First-principles data

formula & space group & method & shear modulus [GPa] & Young's modulus [GPa] \\
\hline
A15 niobium-germanium & - & r2SCAN meta-GGA & 58 & 158 \\
KBaLaWO6 & F-43m & r2SCAN meta-GGA & 40 & 109 \\